We ran SevenNet-0 (machine-learned potential) on V4Os3Co (#123) and found that its softest optical mode frequency at q = 0 (negative if unstable) is 55.26 cm^-1.